Simulation summary

Crystal, System, Functional, Remark, "Layer-resolved CBM weight (layer 5, numbered bottom to top) [%]", "Layer-resolved CBM weight (layer 6, numbered bottom to top) [%]"
6L WSe2 (AbA/CaC/AbA/BcB/CaC/AbA), "stacking order: bottom → top, anions: uppercase", r2SCAN+rVV10, not checked against measurements, 4, 1
6-layer stack of BN in Ab Bc Ab Bc Ca Ab stacking, "stacking order: bottom → top, anions: uppercase", rev-vdW-DF2 with spin-orbit coupling, not checked against measurements, 40, 34
6-layer stack of MoS2 in AbA BcB AbA BcB CaC AbA stacking, "stacking order: bottom → top, anions: uppercase", r2SCAN+rVV10, not checked against measurements, 0.00, 0.00